1. LiAg₇ [Fm3̄m], In incorporated on the Ag sublattice (next to 12 Ag), doped with 14.3% indium: vdW-DF-cx (remark: doubtful) density of states within about 0.4 eV of the Fermi level 0.232 states/eV per atom
2. ZrTiGeSi3 [C2]: DFT-PBE density of states within about 0.2 eV of the Fermi level 0.343 states/eV per atom
3. HfSnS4 [Imma], (110) surface, 10.3 Å film: LAK electron affinity 4.93 eV
4. L12 Fe₃Ni, (111) face, 6.0 Å thick film: DFT-PBEsol density of states within about 0.2 eV of the Fermi level 1.170 states/eV per atom, spin polarisation near the Fermi level -53.59 %, largest spin moment on one atom 2.654 μB
5. Hf2ZrS3Se3 [P3m1], Sb substituting for Se (site 3 of 3), 1 in 12: DFT (LDA) (remark: doubtful: the moment doesn't fit the electron count, so bands are partly filled on this k-mesh) calculated gap between filled and empty levels 0.000 eV
6. MoSeTe [P-6m2], neutral Mo-on-Se antisite, 24-atom cell: rev-vdW-DF2 mean outward shift of the defect site's first shell of neighbours -0.086 Å, largest shift of a host atom 0.086 Å
7. TiTaRu₂ [Fm3̄m], (110) face, 4.4 Å thick film: LDA (VWN) (remark: doubtful: it includes the strain energy of another functional's geometry) surface energy 2.52 J/m²
8. rocksalt rubidium fluoride: LAK (remark: doubtful) hole mass (harmonic mean over directions) 2.816 m_e
9. Si₃N₄ (silicon nitride), (0001) film, ≈7 Å thick, N → As substitution at the outermost N sites: HSE06@PBE electron affinity 3.87 eV
10. rocksalt hafnium carbide, (001) face, 13.9 Å thick film: DFT-PBE density of states within about 0.2 eV of the Fermi level 0.130 states/eV per atom
11. NbMoN₂ [Pmm2], Hf incorporated on the Nb sublattice, site fraction 1/8: DFT (r2SCAN) density of states within about 0.4 eV of the Fermi level 0.361 states/eV per atom
12. NaLuO₂ [I4₁/amd], (001) face, 10.1 Å thick film: DFT (r2SCAN) (remark: doubtful: it includes the strain energy of another functional's geometry) surface energy 0.97 J/m²